Formula & Symmetry & Theory & Result \\
\hline
KMnBr4 & P-1 & r2SCAN+U+rVV10 & mean K Bader volume 22.3 Å^3; mean Mn Bader volume 10.8 Å^3; mean Br Bader volume 36.2 Å^3 \\
W5Mo & Cmmm, orthorhombic & r2SCAN & mean W Bader volume 16.1 Å^3; mean Mo Bader volume 14.8 Å^3 \\
SrAgAu2Zn & I-4m2, tetragonal & r2SCAN & mean Sr Bader volume 19.0 Å^3; mean Ag Bader volume 20.8 Å^3; mean Au Bader volume 27.2 Å^3; mean Zn Bader volume 16.5 Å^3 \\
SrCuAu4Ga2 & R-3m, rhombohedral & r2SCAN & mean Sr Bader volume 19.4 Å^3; mean Cu Bader volume 10.9 Å^3; mean Au Bader volume 23.8 Å^3; mean Ga Bader volume 15.5 Å^3 \\
VMnAl & I4mm, tetragonal & r2SCAN & mean V Bader volume 12.6 Å^3; mean Mn Bader volume 15.6 Å^3; mean Al Bader volume 13.6 Å^3 \\
Ag2PdSn & F-43m, cubic & r2SCAN & mean Ag Bader volume 16.9 Å^3; mean Pd Bader volume 18.2 Å^3; mean Sn Bader volume 18.7 Å^3 \\
CsBeAsO4 & Pna2_1, orthorhombic & r2SCAN & mean Cs Bader volume 34.4 Å^3; mean Be Bader volume 1.4 Å^3; mean As Bader volume 7.5 Å^3; mean O Bader volume 16.0 Å^3 \\
Sr3Ce2HfN6 & C2/m, monoclinic & r2SCAN & mean Sr Bader volume 17.1 Å^3; mean Ce Bader volume 16.8 Å^3; mean Hf Bader volume 11.6 Å^3; mean N Bader volume 16.2 Å^3 \\
La2PTe & R-3m, rhombohedral & r2SCAN+rVV10 & mean La Bader volume 23.5 Å^3; mean P Bader volume 33.2 Å^3; mean Te Bader volume 41.9 Å^3 \\
C10H12Br4CoN2 & P-1 & r2SCAN+rVV10 & mean N Bader volume 13.4 Å^3; mean H Bader volume 5.5 Å^3; mean Co Bader volume 13.8 Å^3; mean C Bader volume 11.1 Å^3; mean Br Bader volume 40.1 Å^3 \\
cadmium indium selenide & I-42m, tetragonal & r2SCAN+rVV10 & mean Cd Bader volume 21.9 Å^3; mean In Bader volume 20.9 Å^3; mean Se Bader volume 33.7 Å^3 \\
chromium trioxide & C2/c, monoclinic & r2SCAN+rVV10 & mean Cr Bader volume 7.2 Å^3; mean O Bader volume 16.4 Å^3 \\
Rb2NaTl3I6 & C2/m, monoclinic & r2SCAN+rVV10 & mean Rb Bader volume 29.5 Å^3; mean Na Bader volume 11.1 Å^3; mean Tl Bader volume 34.7 Å^3; mean I Bader volume 56.1 Å^3 \\
La8P4Se3 & C2/m, monoclinic & r2SCAN+rVV10 & mean La Bader volume 25.7 Å^3; mean P Bader volume 32.9 Å^3; mean Se Bader volume 32.8 Å^3 \\
La2Ir4Ge3As & P-4m2, tetragonal & r2SCAN & mean La Bader volume 20.2 Å^3; mean Ir Bader volume 21.7 Å^3; mean Ge Bader volume 14.7 Å^3; mean As Bader volume 16.0 Å^3 \\
CrCoAs2 & Pmn2_1, orthorhombic & r2SCAN & mean Cr Bader volume 10.4 Å^3; mean Co Bader volume 11.4 Å^3; mean As Bader volume 19.3 Å^3 \\
NiCu14Sn & Amm2 & r2SCAN & mean Ni Bader volume 12.0 Å^3; mean Cu Bader volume 11.7 Å^3; mean Sn Bader volume 15.6 Å^3 \\
Mn2CrS6 & C2/m, monoclinic & r2SCAN+rVV10 & mean Mn Bader volume 8.9 Å^3; mean Cr Bader volume 9.1 Å^3; mean S Bader volume 22.9 Å^3 \\
Ag2InS3 & Fdd2, orthorhombic & r2SCAN & mean Ag Bader volume 21.6 Å^3; mean In Bader volume 19.1 Å^3; mean S Bader volume 27.1 Å^3 \\
LaCo4Cu & P-6m2 & r2SCAN & mean La Bader volume 19.5 Å^3; mean Co Bader volume 13.8 Å^3; mean Cu Bader volume 12.9 Å^3 \\
CaPt2Al3 & P6/mmm, hexagonal & r2SCAN & mean Ca Bader volume 13.2 Å^3; mean Pt Bader volume 32.9 Å^3; mean Al Bader volume 9.3 Å^3 \\
CrFeGe2 & P2_1, monoclinic & r2SCAN & mean Cr Bader volume 10.9 Å^3; mean Fe Bader volume 11.8 Å^3; mean Ge Bader volume 15.6 Å^3 \\
CsNaTcBr6 & P-31c & r2SCAN+rVV10 & mean Cs Bader volume 39.6 Å^3; mean Na Bader volume 9.3 Å^3; mean Tc Bader volume 13.9 Å^3; mean Br Bader volume 39.7 Å^3 \\
Ca2CuBe2P3 & P6_3/mmc, hexagonal & r2SCAN & mean Ca Bader volume 13.0 Å^3; mean Cu Bader volume 15.2 Å^3; mean Be Bader volume 2.7 Å^3; mean P Bader volume 30.0 Å^3 \\
Sr4CuAu3 & Pmm2, orthorhombic & r2SCAN & mean Sr Bader volume 21.8 Å^3; mean Cu Bader volume 31.5 Å^3; mean Au Bader volume 38.3 Å^3 \\
Y3Mg4Pt4 & Immm, orthorhombic & r2SCAN & mean Y Bader volume 16.0 Å^3; mean Mg Bader volume 6.7 Å^3; mean Pt Bader volume 38.4 Å^3 \\
α-manganese telluride & - & r2SCAN & mean Mn Bader volume 13.7 Å^3; mean Te Bader volume 35.3 Å^3 \\
NbAl & P21/m & r2SCAN & mean Nb Bader volume 18.4 Å^3; mean Al Bader volume 15.0 Å^3 \\
BaPdP2O7 & Pnma & r2SCAN & mean Ba Bader volume 25.4 Å^3; mean Pd Bader volume 16.3 Å^3; mean P Bader volume 2.8 Å^3; mean O Bader volume 16.0 Å^3 \\
Sr2Cu4AlGe3 & P-4m2, tetragonal & r2SCAN & mean Sr Bader volume 17.8 Å^3; mean Cu Bader volume 17.5 Å^3; mean Al Bader volume 12.7 Å^3; mean Ge Bader volume 21.8 Å^3 \\
Na2BiInS4 & P2/m & r2SCAN & mean Na Bader volume 9.5 Å^3; mean Bi Bader volume 21.2 Å^3; mean In Bader volume 15.6 Å^3; mean S Bader volume 31.1 Å^3 \\
TaFe5 & F-43m, cubic & r2SCAN & mean Ta Bader volume 14.8 Å^3; mean Fe Bader volume 12.4 Å^3 \\